DFT results

Q: What does DFT-r2SCAN give for V3Mo2Cr2 (C2/m, #12)?
A: The mean Bader basin volume (V) is 11.9 Å³, the mean Bader basin volume (Mo) is 16.6 Å³ and the mean Bader basin volume (Cr) is 13.7 Å³.

Q: What does DFT-r2SCAN give for Y3Fe2Ir4 (P-1)?
A: The mean Bader charge (Y) is 1.65 e, the mean Bader charge (Fe) is 0.18 e and the mean Bader charge (Ir) is -1.33 e.

Q: What does DFT-r2SCAN give for ordered Hf0.5Ti0.5Au3 (C2/m, #12)?
A: The electrons per atom (filled shells, Hf 5d) is 3.1, the band centre from the Fermi level (filled shells, Hf 5d) is -3.32 eV, the electrons per atom (filled shells, Ti 3d) is 2.9, the band centre from the Fermi level (filled shells, Ti 3d) is -1.91 eV, the electrons per atom (filled shells, Au 5d) is 9.6 and the band centre from the Fermi level (filled shells, Au 5d) is -5.02 eV.

Task: estimate the r2SCAN+rVV10 result for ErICl2 (C2/m, #12).
Answer: energy of formation -2.32 eV/atom

Task: estimate the DFT-r2SCAN result for Sr5In5Si (P-6m2, #187).
Answer: colour CIELAB (L*) 81, colour CIELAB (a*) -1, colour CIELAB (b*) 4 and colour CIELAB (C*) 4

Q: What does DFT-r2SCAN give for Hf3MnPt12 (P4/mmm, #123)?
A: The mean Bader basin volume (Hf) is 11.3 Å³, the mean Bader basin volume (Mn) is 10.0 Å³ and the mean Bader basin volume (Pt) is 17.4 Å³.

Task: estimate the r2SCAN+rVV10 result for La4BiAs2Se (P2/m, #10).
Answer: absorption of a small sphere in water (400 to 700 nm) 10 μm²/μm³ and absorption of a small sphere in water (700 to 1350 nm) 4.2 μm²/μm³

Task: estimate the DFT-r2SCAN result for CaMgSn (Pnma, #62).
Answer: shear modulus 34.2 GPa, Young's modulus 81.6 GPa, Poisson ratio 0.19, density 3.76 g/cm³, hydrostatic bulk modulus 44.1 GPa and universal anisotropy index 0.11